Calculated properties

We ran MACE-MPA-0 (machine-learned potential) on InAl3As4 (space group Pmmm) and found that its energy relative to the I4/mmm order is -12.09 meV/atom.
When Y10CdAg (space group Cmmm) is calculated with BEEF-vdW (remark: doubtful: it includes the strain energy of another functional's geometry), the energy relative to the I4/mmm order is -0.298 meV/atom.